Simulation summary

Crystal; Space group; Case; Functional; Remark; Result
Sn2PTeSe3; C2, monoclinic; -; r²SCAN; -; average DOS within approximately ±0.4 eV of the Fermi level 0.332 states/eV per atom
TiCr2Ag9; P4/mmm, tetragonal; on the lattice of TiCr2Pt9; optPBE-vdW; -; "average DOS within approximately ±0.4 eV of the Fermi level 0.581 states/eV per atom; electron spin polarization in an energy window around EF 8.47 %; largest local magnetic moment (spin contribution) 3.754 Bohr magnetons"
TiHf2VO8; C222, orthorhombic; +1% biaxial strain in the (100) plane; r²SCAN; doubtful; "average DOS within approximately ±0.4 eV of the Fermi level 0.115 states/eV per atom; strain energy Es 1.628 meV per atom"
Zr4SnSe10; C2/m, monoclinic; -; DFT-LDA; -; average DOS within approximately ±0.4 eV of the Fermi level 0.172 states/eV per atom
VMoSiGe3; Cm, monoclinic; -; TASK; -; average DOS within approximately ±0.4 eV of the Fermi level 0.319 states/eV per atom
PdCl2; Pa-3; -; DFT-LDA; -; average DOS within approximately ±0.4 eV of the Fermi level 0.620 states/eV per atom
ZrVPt2Se8; P2/m; -; r²SCAN; -; "average DOS within approximately ±0.4 eV of the Fermi level 0.332 states/eV per atom; electron spin polarization in an energy window around EF 39.78 %; largest local magnetic moment (spin contribution) 1.533 Bohr magnetons"
Ge3Bi2Se3Te3; R3m; -; rev-vdW-DF2; -; average DOS within approximately ±0.4 eV of the Fermi level 0.178 states/eV per atom
BaSrCu2Si2; P-6m2, hexagonal; on the lattice of BaSrAu2Si2; GGA-PBEsol; -; average DOS within approximately ±0.4 eV of the Fermi level 0.705 states/eV per atom
Sn4S4SeTe3; P3m1, trigonal; -; DFT-LDA; -; average DOS within approximately ±0.4 eV of the Fermi level 0.307 states/eV per atom
Rh6CoNiAl8; I4/mmm, tetragonal; -; r²SCAN; -; average DOS within approximately ±0.4 eV of the Fermi level 0.357 states/eV per atom
CuAu-I-type PtMn; -; +2% biaxial strain in the (100) plane; HSE03; doubtful: the run may have ended in a false, metastable or unconverged electronic or spin state; average DOS within approximately ±0.4 eV of the Fermi level 0.293 states/eV per atom